Computed values

Within DFT-PBEsol, palladium cluster (n = 5) on a bare monoclinic-phase HfO2(-111) substrate (lowest form found, unreacted with the surface) (remark: the same calculation in r2SCAN+rVV10 missed its lab check) is found to have an Eb/n relative to isolated adatoms (positive = attractive) of 0.76 eV, an E_(N−1) + E1 − EN (adsorbed clusters and isolated adatom) of 1.22 eV, a formation energy per atom relative to the bulk metal of 1.37 eV, an average energy per atom needed to remove all atoms of the cluster from the surface to vacuum as free atoms of 3.07 eV and an E_3 + E_2 − EN (adsorbed clusters, N the total number of atoms) of 2.40 eV.

Within RPBE + transition-state theory with r2SCAN vibrations, the Lu adatom on Lu/Si-terminated CrB-type LuSi(001) (ideal cut) (remark: the same calculation in r2SCAN missed its lab check on pure metals' adatoms; this ideal face wouldn't be stable in equilibrium) is found to have a log10 D_defect (cm²/s) at 300 °C, ∥ [100] of -14.4, a log10 [δ_sD_s (cm³/s)] along [100], 100 °C, stoichiometric compound of -48.5, a log10 [δ_sD_s (cm³/s)] along [100], 300 °C, stoichiometric compound of -34.9 and a log10 [δ_sD_s (cm³/s)] along [100], 400 °C, stoichiometric compound of -31.1.

the gas-phase reaction HF + SiCl(OSiH3)3 → HCl + SiF(OSiH3)3 (second reactant: a molecular model of a chloride; surface modeled: silica) was studied in ωB97X-D3(BJ), where its H-Cl distance (new bond, first product) equals 1.28 Å, its Mayer bond order of the first product's new hydrogen–chlorine bond equals 0.99, its r_Si–F (new bond in product 2) equals 1.58 Å, its Mayer's bond order for the new silicon-fluorine bond in the second-listed product equals 1.22 and its Hirshfeld net atomic charge on the silicon atom at the site of reaction in the second product equals 0.63 e.

The complex formed by a substitutional Ge atom and the Si self-interstitial (Ge_Si–Si_i) in diamond cubic Si (Fd-3m) (charge +1, spin 1/2, about Cs symmetry, nucleus: Si with 5 Si at 2.35 to 2.47 Å, 2.41 Å from the atom with the most spin, mean of 2 alike) was studied in DD-PBE0 on HSE06 geometries (remark: this charge is never the stable one; the isotropic part lacks core polarization), where its ²⁹Si isotropic hf coupling (Axx + Ayy + Azz)/3 equals -37.6 MHz and its ²⁹Si anisotropic HFCC A_aniso (A∥ = A_iso + 2A_aniso) equals -2.96 MHz.

Within PBEsol + Boltzmann transport with a constant mean free path, hexagonal Lu8Te (P-62m) (r2SCAN structure) (remark: the same calculation in r2SCAN missed its lab check; a component's sign depends on the scattering that is assumed; so anisotropic that a polycrystal's value can lie far from the mean) is found to have a weak-field ordinary Hall coefficient at 295 K with the magnetic field along the a axis of -3.80 ×10⁻¹⁰ m³/C, a normal Hall coefficient at 295 K in a weak magnetic field parallel to c (negative for n-type conduction) of -0.526 ×10⁻¹⁰ m³/C and an ordinary ⟨RH⟩ (295 K, B → 0, orientation average) of -2.71 ×10⁻¹⁰ m³/C.

one yttrium atom on an unsupported 1T-phase HfSe2 monolayer with one selenium vacancy on the upper side was studied in rev-vdW-DF2 on r2SCAN+rVV10 geometries (remark: the same calculation in r2SCAN+rVV10 missed its lab check; a site away from the opening is lower), where its adsorption energy at the most stable site, relative to the isolated atom (positive = bound) equals 4.30 eV and its most favorable site energy, adatom on the perfect sheet as reference equals 0.05 eV.

The etch step *TiF2 + HF(g) → *TiF2-F + H (on 1 O) (HF splitting its H-F bond; once the site has reacted with 2 HF) on bare anatase TiO2(101) (1.16 nm² cell) was studied in r2SCAN+rVV10 (remark: not checked against measurements), where its binding energy of the reactant on the surface before reaction (negative if bound) equals -0.75 eV and its reaction energy with the separated reactants as the zero of energy equals -0.45 eV.

Within ωB97M-V//ωB97X-D3(BJ), the gas-phase dissociative ionization e⁻ + Ga(NMe2)3 → Ga(NMe2)2⁺ + NMe2 + 2 e⁻ (remark: not checked against measurements) is found to have a thermodynamic threshold energy at 0 K of 9.37 eV.

Within PBE0-D3(BJ), gaseous MgCp(vinyl) is found to have a magnitude of the dipole moment of 1.02 D, a highest occupied molecular orbital (HOMO) energy of -6.95 eV, a calculated HOMO/LUMO gap, ΔEH-L of 6.56 eV, a zero-point energy (ZPE) of 327.4 kJ mol⁻¹, a standard molar entropy at 298 K of 385 J/(mol K) and a wavenumber of the strongest IR-active mode in the harmonic approximation of 804 cm^-1.

the reaction CH2C(O)CHC(CH2)O* → CH2C(O)CHCO* + CH2* on Ni(111) was studied in harmonic transition-state theory on rev-vdW-DF2 (remark: this method missed its lab check on barriers), where its log10 of the forward rate coefficient in s⁻¹ at 200 °C equals 4.1, its log10 of the forward rate coefficient in s⁻¹ at 300 °C equals 5.8, its log10 of the forward rate coefficient in s⁻¹ at 400 °C equals 7.0 and its log10 kb (s⁻¹ per site, unit coverages) at 300 °C equals 7.4.

Within ωB97M-V//ωB97X-D3(BJ), the gas-phase ion-pair formation e⁻ + SnH2(NHMe2) → SnH2⁻ + HNMe2⁺ + e⁻ (remark: not checked against measurements) is found to have a thermodynamic threshold energy at 0 K of 8.08 eV.

Within PBEsol ΔSCF on r2SCAN+rVV10 geometries, a Si atom (bonded to H and 3 C) of intact adsorbed SiHMe3 on TiN(100) (clean surface) (coverage 0.86 per nm²) (remark: its lab check passed, but had no case like this; the hole is probably overscreened in this small cell) is found to have a Si 2p3/2 binding energy (referenced to the Fermi level, calibrated to one measured line) of 101.88 eV.

wurtzite AlN with Sr on 4.17% of the cation sites and Si on 4.17% of the cation sites (stress-free, one quasi-random Al44Sr2Si2N48 cell, single domain) was studied in DFT-HSE06 (remark: not checked against measurements), where its e33 equals 1.51 C/m², its e31 equals -0.52 C/m², its e15 equals -0.37 C/m² and its e31,f piezoelectric coefficient of a substrate-clamped film equals -0.98 C/m².

An O atom (neighbours Ga at 1.83 Å (which has 3 O), In at 2.24 Å (6 O), In at 2.36 Å (7 O), In at 2.59 Å (6 O); 2.9 Å from the defect) at an O vacancy (charge +1; the missing O was bonded to 1 In and 2 Ga; nearest metals Ga at 1.7 Å, Ga at 1.7 Å, In at 2.6 Å, In at 3.6 Å and In at 3.9 Å) in amorphous In-Ga oxide (In:Ga = 1:1) was studied in LAK on r2SCAN geometries (remark: a learned potential made the glass; this form is never the stable one in HSE06), where its s contribution to the local spin moment in the PAW sphere equals 0.006 electrons and its p-orbital spin population in the atom's PAW sphere equals 0.109 electrons.

Within transition-state theory on rev-vdW-DF2//r2SCAN+rVV10, WCl5 adsorbed on a full inhibitor layer of acetic acid (bound by AcOH + OH* → C2H3O2* + H2O; 3.4 per nm²) on non-crystalline SiO2 with 4.1 surface OH groups per square nanometer (1.45 nm² cell, gas at 10 Pa) (remark: not checked against measurements; one patch of a glass that a learned potential made; the slab has a lower form; with estimated vibrations) is found to have a log10(equilibrium coverage) of the molecularly adsorbed species at 400 °C, as a fraction of sites and with reactions neglected of -5.7.

Within DFT-HSE06, the complex formed by a C atom occupying a N lattice site and interstitial O (C_N–O_i) in beta-Si3N4 (charge +2, spin 1/2, on the N site with 3 Si at a mean 1.73 Å, about C1 symmetry, nucleus: N with 1 C at 1.46 Å and 3 Si at 1.92 to 1.94 Å, 1.46 Å from the atom with the most spin) is found to have a p-orbital spin population in the atom's PAW sphere of 0.005 electrons.